Relaxed structures from a DFT study of the Ga vacancy at the Ga core of the 30° Shockley partial in GaSb (F-43m)

They can include metastable forms and reference structures, such as a clean host or a free molecule. Learned potentials proposed many of the starting structures, and made any amorphous part.

The defect in the dipole's cell (Ga287Sb288, charge -1), relaxed in r2SCAN:
575
Lattice="23.1983 -21.2788 1.0439 21.9976 21.2788 -0.9209 0 0 17.3492" pbc="T T T"
Sb 13.515 10.193 -0.394
Ga 16.039 11.078 -0.258
Ga 31.083 11.053 -0.308
Sb 18.606 6.646 -0.2
Sb 26.136 6.623 -0.159
Ga 21.117 7.523 -0.164
Ga 28.634 7.497 -0.211
Sb 21.083 10.18 -0.185
Sb 28.596 10.15 -0.224
Ga 23.592 11.055 -0.175
Sb 16.057 13.746 -0.239
Ga 26.09 14.59 -0.17
Ga 18.567 14.659 -0.18
Sb 23.714 3.087 -0.073
Ga 18.674 3.99 -0.124
Ga 26.212 3.969 -0.094
Sb 23.587 13.712 -0.145
Sb 26.114 17.246 -0.096
Sb 18.616 17.332 -0.115
Ga 21.148 18.182 -0.054
Sb 14.018 -0.483 0.15
Ga 23.834 0.433 0.059
Ga 16.461 0.452 0.06
Ga 14.036 -3.148 0.305
Ga 29.067 -3.099 0.268
Sb 31.692 -7.496 0.432
Sb 34.239 -3.856 0.432
Ga 11.613 -6.838 0.503
Ga 34.207 -6.538 0.528
Sb 11.628 -4.222 0.507
Sb 9.081 -7.591 0.64
Ga 6.604 -3.134 0.767
Ga 36.764 -2.871 0.889
Sb 6.644 -0.455 0.929
Ga 4.207 0.482 1.035
Sb 44.506 -0.429 1.136
Ga 41.989 0.472 1.122
Sb 36.912 -0.199 1.202
Sb 4.566 3.123 1.299
Ga 7.12 3.991 1.37
Sb 7.181 6.653 1.476
Ga 37.382 3.988 1.562
Sb 37.37 6.645 1.664
Ga 9.716 7.507 1.689
Ga 12.255 11.116 1.747
Sb 12.362 3.047 1.829
Ga 32.379 7.544 1.808
Sb 32.348 10.186 1.832
Sb 34.884 3.151 1.87
Ga 14.868 3.982 1.948
Sb 14.812 6.643 1.859
Sb 29.899 6.624 1.947
Sb 17.308 10.192 1.923
Sb 10.365 -0.678 2.003
Ga 29.964 3.966 2.025
Sb 22.377 6.631 2.014
Ga 17.33 7.53 1.952
Ga 24.881 7.506 2.009
Sb 24.843 10.161 1.99
Ga 27.345 11.035 1.952
Ga 19.819 11.083 1.972
Sb 19.823 13.749 1.994
Sb 27.331 13.687 1.979
Ga 22.339 14.615 2.029
Sb 19.946 3.096 2.069
Sb 27.473 3.085 2.079
Ga 22.449 3.976 2.083
Sb 22.384 17.274 2.106
Ga 24.895 18.158 2.096
Sb 25.136 -0.452 2.219
Sb 32.519 -0.434 2.179
Ga 20.099 0.445 2.246
Ga 27.633 0.43 2.182
Ga 22.754 -17.265 2.344
Sb 17.611 -0.448 2.29
Ga 12.733 0.437 2.262
Sb 20.255 -18.153 2.368
Sb 22.837 -14.609 2.431
Ga 25.343 -13.724 2.44
Ga 22.828 -6.64 2.442
Sb 22.768 -3.985 2.373
Ga 17.753 -3.103 2.397
Ga 25.272 -3.105 2.378
Ga 17.847 -13.717 2.499
Sb 17.854 -11.064 2.527
Sb 25.369 -11.066 2.473
Ga 20.35 -10.179 2.476
Ga 27.882 -10.186 2.519
Sb 20.327 -7.524 2.458
Sb 27.873 -7.528 2.494
Ga 15.315 -6.668 2.538
Sb 15.272 -4.011 2.482
Sb 30.348 -3.982 2.481
Ga 32.855 -3.051 2.522
Ga 30.388 -6.639 2.574
Ga 10.337 -3.27 2.613
Sb 32.942 -11.091 2.682
Ga 12.858 -10.241 2.665
Sb 12.839 -7.594 2.695
Sb 35.473 -7.483 2.73
Ga 34.872 0.587 2.7
Ga 7.827 -6.721 2.825
Sb 7.84 -4.076 2.881
Ga 37.999 -6.601 2.954
Sb 38.045 -3.933 3.017
Ga 8.107 0.451 2.989
Ga 40.593 -3.082 3.131
Sb 3.015 -0.452 3.195
Ga 0.528 0.464 3.244
Sb 40.833 -0.427 3.34
Ga 38.331 0.398 3.41
Sb 8.432 3.068 3.524
Sb 38.536 3.083 3.751
Ga 36.128 7.529 3.85
Ga 10.998 3.888 3.92
Sb 10.995 6.579 3.89
Sb 13.515 10.191 3.943
Ga 33.663 4.147 3.997
Sb 33.604 6.758 3.992
Ga 13.515 7.511 4.001
Ga 31.102 11.042 4.026
Sb 18.6 6.638 4.137
Ga 28.646 7.51 4.12
Sb 21.082 10.183 4.144
Sb 28.602 10.162 4.111
Ga 16.035 11.084 4.075
Sb 16.048 13.754 4.095
Sb 16.154 3.094 4.161
Sb 31.231 3.085 4.178
Ga 18.669 3.98 4.216
Ga 26.214 3.968 4.242
Sb 26.148 6.625 4.176
Ga 21.111 7.523 4.171
Ga 23.593 11.058 4.159
Sb 23.596 13.717 4.185
Ga 18.572 14.622 4.174
Ga 26.103 14.597 4.163
Sb 26.149 17.258 4.233
Ga 31.276 0.403 4.349
Sb 23.719 3.091 4.263
Sb 18.624 17.281 4.26
Ga 21.145 18.164 4.295
Sb 28.804 -0.457 4.413
Sb 21.397 -0.446 4.401
Ga 16.294 0.448 4.429
Ga 23.886 0.439 4.382
Sb 23.993 -18.158 4.504
Ga 26.515 -17.262 4.52
Ga 21.508 -3.1 4.532
Sb 13.792 -0.478 4.543
Ga 19.016 -17.278 4.561
Sb 19.085 -14.618 4.649
Sb 26.595 -14.604 4.612
Ga 21.58 -13.725 4.607
Sb 21.599 -11.067 4.642
Ga 24.104 -10.183 4.638
Sb 24.086 -7.526 4.62
Ga 19.075 -6.646 4.629
Ga 26.596 -6.65 4.647
Sb 19.017 -3.991 4.563
Sb 26.541 -3.995 4.571
Ga 14.009 -3.129 4.646
Ga 29.049 -3.102 4.613
Ga 29.118 -13.724 4.678
Sb 29.156 -11.059 4.701
Ga 16.607 -10.188 4.706
Sb 16.583 -7.537 4.693
Sb 14.128 -11.108 4.799
Ga 31.681 -10.174 4.823
Sb 31.696 -7.498 4.768
Ga 11.551 -6.665 4.849
Sb 34.243 -3.87 4.762
Ga 34.216 -6.552 4.863
Sb 11.524 -3.991 4.859
Sb 9.074 -7.586 4.978
Ga 6.663 -3.147 5.096
Ga 36.818 -3.059 5.215
Sb 6.901 -0.479 5.2
Ga 34.88 0.691 5.203
Ga 4.396 0.454 5.317
Sb 44.484 -0.447 5.524
Ga 41.998 0.46 5.584
Sb 4.592 3.11 5.625
Sb 37.189 -0.451 5.671
Ga 7.135 3.98 5.688
Sb 7.191 6.645 5.801
Ga 37.354 4.049 5.934
Sb 37.37 6.687 6.01
Ga 9.722 7.503 6.019
Sb 34.883 3.19 6.108
Ga 12.254 11.108 6.085
Sb 12.321 3.026 6.186
Sb 14.798 6.624 6.201
Ga 32.37 7.557 6.197
Sb 32.347 10.196 6.193
Ga 14.847 3.957 6.293
Ga 29.957 3.976 6.322
Sb 22.378 6.636 6.348
Sb 29.891 6.632 6.288
Ga 17.32 7.517 6.286
Ga 24.884 7.506 6.341
Sb 17.305 10.179 6.252
Sb 24.841 10.161 6.325
Ga 27.343 11.031 6.291
Ga 19.822 11.061 6.311
Sb 19.837 13.719 6.336
Sb 27.323 13.682 6.323
Sb 19.952 3.098 6.405
Sb 27.469 3.087 6.42
Ga 22.454 3.979 6.42
Ga 22.349 14.603 6.362
Sb 22.403 17.261 6.439
Ga 24.911 18.158 6.422
Sb 32.742 -0.383 6.454
Ga 20.127 0.447 6.543
Sb 17.646 -0.452 6.561
Sb 25.099 -0.454 6.591
Ga 27.58 0.432 6.574
Sb 20.245 -18.16 6.721
Ga 22.751 -17.264 6.686
Sb 22.764 -3.987 6.717
Ga 17.756 -3.106 6.721
Ga 25.266 -3.107 6.72
Sb 22.827 -14.607 6.769
Ga 17.859 -13.711 6.832
Ga 25.335 -13.717 6.779
Sb 25.368 -11.059 6.81
Ga 20.352 -10.177 6.816
Sb 20.325 -7.523 6.803
Sb 27.884 -7.517 6.83
Ga 22.825 -6.641 6.784
Sb 15.276 -4.015 6.803
Sb 30.374 -3.959 6.811
Ga 12.565 0.42 6.762
Sb 17.857 -11.06 6.867
Ga 27.885 -10.178 6.858
Ga 15.321 -6.67 6.865
Ga 30.404 -6.623 6.908
Ga 32.892 -3.02 6.856
Sb 32.942 -11.096 7.018
Ga 12.859 -10.243 6.969
Sb 12.843 -7.599 6.961
Sb 35.469 -7.493 7.074
Ga 10.305 -3.269 7.138
Ga 7.82 -6.733 7.171
Ga 38 -6.638 7.317
Sb 7.814 -4.091 7.255
Sb 38.039 -3.978 7.41
Ga 40.582 -3.106 7.492
Sb 3.096 -0.45 7.463
Ga 0.619 0.461 7.537
Ga 7.929 0.475 7.491
Sb 10.285 -0.674 7.745
Sb 40.772 -0.445 7.767
Ga 38.282 0.473 7.93
Sb 8.392 3.087 7.881
Sb 38.518 3.131 8.103
Sb 10.984 6.583 8.232
Ga 36.121 7.548 8.202
Ga 10.975 3.897 8.269
Ga 33.663 3.99 8.336
Sb 33.636 6.65 8.326
Ga 13.508 7.508 8.339
Sb 13.515 10.185 8.281
Ga 16.042 11.059 8.413
Ga 31.084 11.052 8.371
Sb 16.068 13.719 8.437
Sb 16.171 3.092 8.497
Sb 31.19 3.113 8.508
Sb 18.604 6.647 8.474
Sb 26.137 6.625 8.517
Ga 21.116 7.524 8.51
Ga 28.637 7.498 8.465
Sb 21.081 10.181 8.49
Sb 28.597 10.151 8.452
Ga 23.591 11.054 8.499
Sb 23.586 13.711 8.531
Ga 18.588 14.605 8.51
Ga 26.088 14.589 8.504
Ga 31.422 0.469 8.604
Sb 23.717 3.091 8.604
Ga 18.674 3.992 8.55
Ga 26.216 3.971 8.583
Sb 26.112 17.246 8.581
Sb 18.654 17.26 8.593
Ga 21.174 18.158 8.628
Sb 28.923 -0.447 8.714
Ga 23.835 0.436 8.74
Ga 16.459 0.452 8.734
Sb 24.009 -18.159 8.833
Ga 26.528 -17.264 8.845
Sb 14.016 -0.484 8.823
Sb 21.343 -0.446 8.754
Ga 19.022 -17.275 8.92
Sb 26.6 -14.606 8.94
Ga 21.58 -13.726 8.95
Sb 19.002 -3.987 8.904
Sb 26.553 -3.984 8.905
Ga 21.496 -3.099 8.871
Ga 29.066 -3.098 8.944
Sb 19.082 -14.615 8.99
Ga 29.125 -13.735 9.008
Sb 21.603 -11.067 8.979
Sb 29.157 -11.067 9.036
Ga 16.598 -10.192 9.046
Ga 24.107 -10.18 8.977
Sb 16.568 -7.538 9.035
Sb 24.095 -7.523 8.957
Ga 19.061 -6.643 8.969
Ga 26.605 -6.642 8.982
Ga 14.034 -3.148 8.98
Sb 14.103 -11.08 9.145
Sb 31.69 -7.502 9.107
Sb 34.224 -3.877 9.112
Ga 31.68 -10.179 9.159
Ga 11.614 -6.843 9.181
Ga 34.209 -6.56 9.207
Sb 11.628 -4.225 9.183
Sb 9.081 -7.593 9.317
Ga 6.602 -3.135 9.442
Ga 36.781 -3.05 9.585
Sb 6.64 -0.456 9.603
Ga 4.201 0.48 9.711
Sb 44.601 -0.455 9.834
Ga 42.126 0.447 9.893
Sb 4.564 3.121 9.975
Ga 7.119 3.987 10.044
Sb 36.978 -0.419 10.085
Sb 7.179 6.649 10.15
Ga 37.339 4.024 10.33
Sb 37.367 6.667 10.354
Ga 9.715 7.503 10.363
Ga 12.254 11.105 10.422
Sb 12.36 3.045 10.504
Sb 34.855 3.182 10.535
Sb 14.811 6.641 10.535
Ga 32.38 7.544 10.499
Sb 32.35 10.186 10.515
Ga 14.866 3.981 10.623
Sb 29.899 6.628 10.628
Ga 17.329 7.527 10.628
Sb 17.307 10.187 10.602
Ga 27.344 11.035 10.627
Sb 10.362 -0.679 10.673
Sb 19.945 3.098 10.744
Ga 29.97 3.971 10.706
Sb 22.375 6.634 10.69
Ga 24.88 7.508 10.685
Sb 24.842 10.162 10.666
Ga 19.822 11.07 10.658
Sb 19.829 13.73 10.693
Sb 27.329 13.688 10.655
Ga 22.342 14.606 10.711
Sb 27.479 3.087 10.758
Ga 22.449 3.978 10.758
Sb 22.388 17.262 10.799
Ga 24.897 18.154 10.778
Sb 25.142 -0.45 10.9
Sb 32.559 -0.435 10.853
Ga 12.73 0.436 10.935
Ga 20.096 0.448 10.921
Ga 27.641 0.432 10.869
Ga 22.765 -17.267 11.021
Sb 22.77 -3.984 11.047
Sb 17.608 -0.447 10.965
Sb 20.267 -18.169 11.06
Sb 22.834 -14.611 11.106
Ga 25.342 -13.725 11.115
Sb 25.368 -11.067 11.148
Sb 20.329 -7.524 11.133
Ga 22.829 -6.639 11.116
Ga 17.752 -3.102 11.072
Ga 25.273 -3.104 11.053
Ga 17.856 -13.722 11.18
Sb 17.856 -11.068 11.202
Ga 20.351 -10.179 11.151
Ga 27.882 -10.186 11.193
Sb 27.876 -7.526 11.168
Ga 15.314 -6.667 11.214
Ga 30.392 -6.638 11.249
Sb 15.271 -4.011 11.158
Sb 30.353 -3.979 11.153
Ga 32.866 -3.061 11.219
Ga 10.335 -3.27 11.287
Sb 32.941 -11.096 11.357
Ga 12.862 -10.247 11.355
Sb 12.84 -7.598 11.376
Sb 35.475 -7.498 11.409
Ga 34.882 0.662 11.394
Ga 7.826 -6.721 11.502
Ga 38.012 -6.652 11.638
Sb 7.838 -4.076 11.557
Sb 38.068 -4.003 11.725
Ga 8.104 0.451 11.663
Ga 40.614 -3.114 11.814
Sb 3.037 -0.456 11.887
Ga 0.558 0.458 11.955
Sb 40.921 -0.467 12.05
Ga 38.426 0.316 12.229
Sb 8.431 3.067 12.199
Sb 38.553 3.029 12.436
Ga 10.997 3.887 12.595
Sb 10.995 6.578 12.566
Ga 36.144 7.506 12.562
Sb 13.514 10.188 12.622
Ga 33.672 4.133 12.706
Sb 33.613 6.746 12.68
Ga 13.514 7.509 12.677
Ga 31.101 11.042 12.706
Sb 16.152 3.094 12.836
Sb 18.598 6.639 12.815
Ga 28.644 7.511 12.8
Sb 21.083 10.179 12.828
Sb 28.601 10.164 12.787
Ga 16.035 11.077 12.759
Ga 23.593 11.057 12.837
Sb 16.047 13.743 12.792
Ga 26.104 14.596 12.841
Sb 23.719 3.092 12.938
Sb 31.235 3.086 12.864
Ga 18.667 3.981 12.892
Ga 26.215 3.969 12.919
Sb 26.146 6.625 12.851
Ga 21.11 7.52 12.85
Sb 23.598 13.715 12.868
Ga 18.565 14.628 12.864
Sb 26.151 17.256 12.915
Ga 31.324 0.407 13.037
Sb 18.605 17.289 12.972
Ga 21.13 18.162 12.979
Sb 28.84 -0.453 13.091
Sb 21.395 -0.447 13.075
Ga 16.291 0.448 13.103
Ga 23.883 0.439 13.057
Sb 23.995 -18.158 13.185
Ga 26.515 -17.263 13.196
Sb 19.017 -3.992 13.238
Sb 26.545 -3.991 13.244
Ga 21.508 -3.101 13.206
Sb 13.789 -0.477 13.218
Ga 19.024 -17.3 13.264
Sb 19.086 -14.634 13.328
Sb 26.595 -14.605 13.287
Ga 21.579 -13.731 13.286
Sb 21.599 -11.071 13.316
Ga 24.104 -10.183 13.313
Sb 24.088 -7.526 13.294
Ga 19.075 -6.647 13.303
Ga 26.599 -6.647 13.321
Ga 14.008 -3.128 13.32
Ga 29.056 -3.101 13.289
Ga 29.117 -13.725 13.352
Sb 29.155 -11.061 13.376
Ga 16.608 -10.192 13.382
Sb 16.583 -7.54 13.368
Sb 31.696 -7.501 13.442
Sb 34.247 -3.878 13.439
Sb 14.133 -11.125 13.49
Ga 31.679 -10.176 13.497
Ga 11.55 -6.663 13.525
Ga 34.215 -6.556 13.537
Sb 11.522 -3.99 13.534
Sb 9.074 -7.586 13.654
Ga 6.664 -3.146 13.773
Ga 36.806 -2.983 13.842
Sb 6.909 -0.478 13.881
Ga 35.037 0.636 13.937
Ga 4.406 0.454 14.005
Sb 44.485 -0.451 14.222
Sb 4.593 3.112 14.302
Ga 41.99 0.432 14.35
Ga 7.135 3.981 14.364
Sb 37.369 -0.488 14.523
Sb 7.191 6.646 14.475
Ga 37.433 3.933 14.694
Sb 37.4 6.609 14.706
Ga 9.722 7.505 14.694
Sb 34.921 3.151 14.801
Ga 12.252 11.114 14.76
Sb 12.322 3.028 14.861
Sb 14.798 6.626 14.878
Ga 32.374 7.548 14.88
Sb 17.305 10.182 14.936
Sb 32.349 10.19 14.869
Ga 14.847 3.958 14.969
Ga 29.959 3.975 15.008
Sb 22.378 6.632 15.025
Sb 29.892 6.631 14.964
Ga 17.32 7.519 14.966
Ga 24.883 7.506 15.017
Sb 24.842 10.16 15.002
Ga 27.343 11.031 14.967
Ga 19.82 11.067 14.992
Sb 19.832 13.729 15.021
Sb 27.325 13.682 14.999
Ga 22.346 14.609 15.042
Sb 32.804 -0.385 15.132
Sb 19.95 3.097 15.079
Sb 27.47 3.085 15.095
Ga 22.452 3.977 15.094
Sb 22.397 17.267 15.12
Ga 24.906 18.159 15.1
Sb 17.643 -0.453 15.235
Ga 20.123 0.446 15.217
Ga 27.588 0.43 15.242
Sb 25.104 -0.455 15.259
Sb 20.245 -18.165 15.428
Ga 22.74 -17.264 15.363
Sb 22.831 -14.607 15.447
Sb 22.765 -3.987 15.389
Ga 17.755 -3.107 15.395
Ga 25.268 -3.107 15.393
Ga 12.566 0.422 15.438
Ga 17.86 -13.719 15.512
Ga 25.336 -13.715 15.454
Sb 17.857 -11.066 15.54
Sb 25.37 -11.057 15.485
Ga 20.353 -10.18 15.491
Ga 27.885 -10.176 15.533
Sb 20.325 -7.525 15.476
Sb 27.886 -7.515 15.504
Ga 15.321 -6.672 15.538
Ga 22.826 -6.642 15.457
Sb 15.275 -4.016 15.477
Sb 30.379 -3.957 15.485
Ga 32.899 -3.024 15.537
Ga 12.859 -10.244 15.647
Sb 12.842 -7.599 15.636
Ga 30.405 -6.621 15.582
Sb 32.942 -11.094 15.693
Sb 35.466 -7.488 15.75
Ga 7.82 -6.731 15.845
Ga 10.306 -3.265 15.813
Sb 7.816 -4.09 15.93
Ga 37.987 -6.603 15.995
Sb 37.999 -3.941 16.079
Ga 40.505 -2.979 16.147
Sb 3.092 -0.449 16.147
Ga 0.611 0.461 16.228
Ga 7.936 0.478 16.17
Sb 10.288 -0.671 16.424
Sb 40.429 -0.274 16.371
Sb 8.394 3.091 16.557
Sb 38.584 2.836 16.817
Ga 10.977 3.9 16.945
Sb 10.986 6.587 16.907
Ga 36.132 7.527 16.867
Ga 33.688 3.959 17.025
Sb 33.646 6.628 16.999
Ga 13.509 7.515 17.015
Sb 16.171 3.091 17.172
Sb 31.2 3.108 17.184
Ga 31.432 0.463 17.264
Sb 21.342 -0.448 17.425
Sb 28.927 -0.448 17.379
Sb 24.006 -18.156 17.509
Ga 26.525 -17.262 17.521
Ga 21.496 -3.102 17.545
Ga 18.932 -17.257 17.595
Sb 26.601 -14.605 17.615
Ga 21.584 -13.722 17.626
Sb 24.095 -7.521 17.631
Ga 19.06 -6.646 17.642
Sb 19.001 -3.989 17.577
Sb 26.554 -3.984 17.579
Sb 19.089 -14.604 17.669
Ga 29.125 -13.732 17.682
Sb 21.606 -11.063 17.655
Sb 29.158 -11.065 17.711
Ga 16.596 -10.197 17.718
Ga 24.109 -10.178 17.652
Sb 16.567 -7.541 17.708
Ga 26.606 -6.641 17.657
Sb 14.105 -11.094 17.814
Ga 31.68 -10.172 17.833
